## thermal ALD of Rh on Rh(111) using RhH(PF3)4 and O2, doses: 10 Pa for 2 s then 100 Pa for 10 s, with 5 s purges
a mean-field microkinetic model on rev-vdW-DF2 (worse than guessing on published processes) results
remark: this model missed its lab check; unlimited, CVD-like growth from an endless supply of gas; not yet steady
net per-cycle Rh growth at 100 °C: 2.1 atoms/nm²

## the fourth transition state in the aqueous cleavage of the Si-O bond of SiF3-OTi(OH)3 (a cluster model of a silicate of Ti) by HF, 3 further explicit waters, etchant at 1 mol/L, associative path; at this point: H transfer
ωB97M-V/SMD//B3LYP-D4 results
Wiberg index of the scissile Si–O bond to the leaving group: 0.44
IAO partial charge of the central Si: 1.98 e
IAO atomic charge on the departing O atom: -0.80 e

## clean (0001) facet of α-Al2O3, ligand transfer O* + Hacnac → O-H* + acnac* (acnac = 4-iminopent-2-en-2-olate), which hands acnac to a top Al atom (originally bonded to 3 O), 1.37 nm² supercell
transition-state theory on ωB97M-V//r²SCAN+rVV10 results
remark: not checked against measurements
common logarithm of the elementary-step rate constant in s⁻¹ at 150 °C, referenced to the adsorbed state: 8.6
common logarithm of the elementary-step rate constant in s⁻¹ at 250 °C, referenced to the adsorbed state: 9.4
common logarithm of the elementary-step rate constant in s⁻¹ at 350 °C, referenced to the adsorbed state: 10.0

## gas-phase oxidative addition RhCp(CO) + GeH4 → RhH(GeH3)Cp(CO)
ωB97M-V//ωB97X-D3(BJ) results
remark: this method missed its lab check on transition metals' reaction enthalpies
enthalpy of reaction at 298 K: -201.0 kJ/mol
reaction Gibbs energy ΔrG at 100 °C and 1 bar: -144.5 kJ/mol
reaction Gibbs energy ΔrG at 200 °C and 1 bar: -129.0 kJ/mol
reaction Gibbs energy ΔrG at 300 °C and 1 bar: -113.5 kJ/mol
reaction Gibbs energy ΔrG at 400 °C and 1 bar: -98.2 kJ/mol

## nickel disilicide in Fm-3m, cubic, scandium diffusing by the vacancy mechanism, starting from an Sc_Ni–V_Ni pair, whose minimum-energy arrangement puts Sc on the Si sublattice
PBEsol on r²SCAN geometries results
remark: not checked against measurements; the host rearranges differently round the pair and the lone vacancy
binding energy of the solute–vacancy pair (positive values mean binding): 1.87 eV

## aqueous acid attack by H3O⁺ on cluster-modeled GaAs (Ga(OH)2(H2O)-AsH2) with hydrolytic Ga-As bond rupture, 2 more waters included explicitly, 1 mol dm⁻³ etchant, proceeds by hydrolysis
LC-ωPBE-D3(BJ)/SMD//B3LYP-D4 results
remark: this method missed its lab check; includes the metal's uptake of water; the metal may hold too few waters
Gibbs free energy of the intermediate (bond intact, no new ligand other than water on the metal) relative to the separated reactants at 25 °C: -7.2 kJ/mol
Gibbs free energy change from the separated reactants to the product complex at 25 °C: -5.5 kJ/mol

## bare cubic TaN(100), distorted, Si atom (bonded to 4 O, and to N of the surface) of intact adsorbed Si(OEt)4, coverage 0.65 per nm²
RPBE ΔSCF on r²SCAN+rVV10 geometries results
remark: not checked against measurements; the thin slab distorts; the surface is metastable, as it has a lower form; the slab is probably too thin, so it may be 0.4 eV off; the hole is probably overscreened in this small cell
core-level Si 2p3/2 binding-energy shift (relative to Si bonded to 4 O in gaseous Si(OEt)4, after adding the adsorbate-free surface's work function): -1.11 eV

## tetragonal stannous oxide, pair made of an oxygen vacancy and a hydrogen interstitial defect (V(O)–H(i)), charge +1, Cs but nearly D2d symmetry, local vibrational mode: the highest of 3
r²SCAN results
remark: the H fills the vacancy
deuterium isotopic shift Δν in the harmonic approximation (D substituted for the defect H): -233.9 1/cm
ratio of harmonic wavenumbers before and after replacing the H atom in the defect with deuterium: 1.365

## hydroxylated (010) surface of β-Ga2O3 with terminal and bridging OH densities of 5.8 and 5.8 nm⁻², respectively, reaction O-GaMe2* + O → O-GaOMe* + Me (ligand's substitution by a radical; following O-H* + GaMe3 → O-GaMe2* + CH4; the grafted Ga is bonded to one O and one OH of the surface), 1.37 nm² supercell
rev-vdW-DF2//r²SCAN+rVV10 results
remark: not checked against measurements; its electronic state is in doubt
energy of the adsorbed products relative to the separated reactants, before desorption: -2.04 eV
desorption energy E_des (gaseous product): 0.22 eV

## perovskite SrTiO3 with 2 Ba for Sr and 2 Zr for Ti in 8 formula units, one quasi-random cell, stress-free, space group Cc
GGA-PBEsol results
remark: not checked against measurements
ω_min of the optical phonons at Γ (40-atom cell, nonanalytic term excluded): 63 1/cm
max. optical phonon freq. at Γ (40-atom cell, no NAC): 820 1/cm

## reaction Ru(EtCp)2* → Ru(cyclo[C(CHCH3)CHCHCHCH])(EtCp)* + H* on Al-terminated RuAl(100) precovered with 2.5 CH3 per nm², supercell area of 1.61 nm²
optB88-vdW//rev-vdW-DF2 results
remark: the same calculation in rev-vdW-DF2 missed its lab check on clean surfaces' barriers
Ea from the adsorbed reactant: 1.39 eV
transition-state energy relative to that on the clean surface, both referenced to the gas phase: -0.24 eV

## one oxygen atom introduced into the amorphous VN structure, begun with parallel moments, in one cell, at the highest saddle of the easiest endless path, with nearby atoms V 1.85, V 1.94, V 1.98, V 2.13, V 2.17 Å away, without zero-point energy
GGA-PBEsol results
remark: not checked against measurements; a most stable site has a host atom moved to another place, and a lower one may have been missed; for H in metallic glasses such barriers are mostly above the measured ones; a learned potential made the glass
diffusion activation energy: 3.10 eV

## reaction Al(CH3CH(CH2)CH3)2(dmap)* → Al(CH3CH(CH2)CH3)2* + dmap* on Al/Cu-terminated η2-CuAl(001) (axes b < c < a), dmap: 1-dimethylamino-2-propoxide
rev-vdW-DF2 results
remark: the barrier may be far too high, as the path may not begin at the reactant's lowest pose
length of the breaking Al-O bond in the transition state: 3.81 Å
absolute value of the transition-state imaginary frequency, frozen slab: 36 1/cm
Q_ads^TS (Bader, net): -0.53 e
ZPE correction to Ea,fwd: -0.11 eV

## amorphous phase of In-Ga-Zn-O with 1:3:6 cation stoichiometry, O atom (bonded to 1 In, 1 Ga and 2 Zn at 1.90 to 2.24 Å), non-defective cell, melt-quench realization 8
HSE06 on r²SCAN geometries results
remark: such values missed their lab check; a learned potential made the glass; the sign means little, as η is near 1
¹⁷O quadrupole coupling constant (C_Q): 4.67 MHz

## amorphous indium gallium oxide with an atomic In:Ga ratio of 1:5, Ga atom (bonded to 6 O; 2.92 Å from the defect) at interstitial H (charge -1; as H on metal; nearest metals Ga at 1.6 Å, Ga at 1.9 Å, Ga at 2.6 Å, Ga at 2.9 Å and Ga at 3.0 Å)
r²SCAN results
remark: such values missed their lab check; a learned potential made the glass; usually not the lowest form at this charge; the sign means little, as η is near 1
⁷¹Ga quadrupole coupling C_Q (eQV_zz/h): 4.2 MHz
η (EFG): 0.99

## wurtzite AlN in P63mc, Ga on Al's site next to S on N's site, charge 0, spin 1/2, about Cs symmetry, nucleus: Al with 4 N at 1.87 to 1.90 Å, 4.93 Å from the atom with the most spin, mean of 2 alike
DD-PBE0 on HSE06 geometries results
remark: the isotropic part lacks core polarization
isotropic ²⁷Al HFCC: 32.0 MHz
²⁷Al anisotropic hyperfine constant b (A∥ = a + 2b): 1.28 MHz

## O vacancy with added H near the Si4O5N2/Si(001) interface, 4.7 Å from interface 1 on the amorphous Si4O5N2 side
r²SCAN results
remark: one site in one model; not checked against measurements
passivation reaction energy referenced to molecular H2 (EF at Si mid-gap, negative = exothermic): -0.81 eV

## H in place of one Ni atom 1.4 Å below the Al-terminated NiAl(100) surface, H sits at the side of the vacancy, whose formation is included
rev-vdW-DF2 results
remark: this method missed its lab check on pure metals; the clean slab may be magnetic; metastable, as the impurity lies lower away from the site
E_f(H_Ni) with μ_H = ½ E(H2, g) and μ_Ni from ferromagnetic bulk Ni: 1.29 eV

## gas-phase reaction W(CH3)6 + N2H4 → W(NH2NH)(CH3)5 + CH4
PBE0-D3(BJ)//ωB97X-D3(BJ) results
remark: the same calculation in ωB97M-V missed its lab check on activation energies
298 K activation enthalpy for the singlet channel measured from the separated-reactant asymptote: 52.7 kJ/mol

## porous carbon-doped oxide (SiCOH) with a methyl-to-silicon ratio of 2:3 (Si27C18O45H54 supercell), reaction Si-O + CH3OH → Si-OCH3 + H-O of one molecule with one Si-O bond, one site selected for low final-state energy, d(Si–O) = 1.63 Å, ∠Si–O–Si = 138°, attacked Si with 3 O and 1 C neighbors, leaving O with 2 Si
r²SCAN on r²SCAN+rVV10 geometries results
remark: the same calculation in r2SCAN+rVV10 missed its lab check on reaction energies; the glass is a bond-switching model
energy change on reaction, starting from the free gas and the gas-free glass (negative when favoured): -0.25 eV

## (101)-oriented alpha-cristobalite SiO2 with 4.9 Q3 Si-OH surface sites per nm², band of the antisymmetric Ir-C stretch of CH bonded to two C and Ir (mixed with the rock of CH2 bonded to two C; the lower in wavenumber of 2 such; one mode per cell) at the reacting site after the step O-H* + Ir(EtCp)(cod) → O-Ir(cod)* + EtCpH (cod = 1,5-cyclooctadiene), 1.6 nm² surface cell
rev-vdW-DF2 results
remark: such values missed their lab check in r2SCAN+rVV10; the product may have lower forms
ω_harm: 421 1/cm

## wurtzite-phase ZnO(10-10) carrying 3.0 terminal OH/nm², 3.0 bridging OH/nm² and 3.0 H2O/nm², reaction O-H* + Zr(NMe2)4 → O-Zr(NMe2)3* + HNMe2 (first ligand exchange), 1.34 nm² supercell
r²SCAN+rVV10 results
remark: the saddle covers only a later part of the step
zero-point contribution to the forward activation energy, from the start of the path: 0.01 eV
zero-point correction to ETS, with the separated reactants as the zero of energy: 0.08 eV

## Cl-doped Σ17(530)[001] symmetric tilt grain boundary in bcc W, substitutional at W site, 3.42 solute atoms/nm²
r²SCAN + Landauer transport results
remark: this method missed its lab check on pure metals' clean boundaries; the solute changed the boundary's structure; may not be converged
change in specific resistance relative to the clean grain boundary: 0.31 fΩ m²
RA product: 1.86 fΩ m²
average electron reflection coefficient: 60.9 %
Landauer conductance per unit area: 0.3279 ×10¹⁵ S/m²

## Cu substituting for Si at the Σ9 (221)[1-10] symmetric tilt grain boundary in fluorite CoSi2, solute concentration at the boundary of 1 atom/1.27 nm²
r²SCAN results
remark: not checked against measurements
Rice-Wang change in work of separation per solute atom, solute at its most stable site on either fracture surface (negative if embrittling): -0.08 eV
solute-induced change in work of separation, with the solute at its most stable site on either fracture surface: -0.01 J/m^2
solute segregation energy to the free surface of CoSi2, substitutional bulk reference, most favourable site on either fracture surface (negative favours segregation): -0.69 eV